Simulation summary

C interstitial near the Al$_2$O$_3$/4H-SiC(0001) interface, 1.7 Å deep in a-Al$_2$O$_3$ on C-face 4H-SiC (000-1), interface 2, bonded to 1 Al and 2 O in charge state 0, to 2 Al and 1 O in charge state -4
functional: HSE06
remark: one site in one model; shallow levels aren't counted; includes a wider rearrangement of the stack; its rebonding leaves an atom further out short of a bond; involves a charge that breaks a bond of the interface's own; the defect moves or rebonds away from this site
most stable defect charge state at the valence-band edge of 4H-SiC: 0.00 e
stable charge q for a Fermi energy at the 4H-SiC conduction-band edge: -4 e